DFT results

[PBEsol] wurtzite ZnO alloyed with Cd at 8.33% of the cation sites, film orientation (0001), -3% biaxial strain, Zn44Cd4O48 simulation cell, one quasi-random structure (remark: not checked against measurements; the gap is narrow, which makes responses unsure): static k value perpendicular to the c-axis at fixed strain = 10.31, static dielectric constant along c at fixed strain = 10.83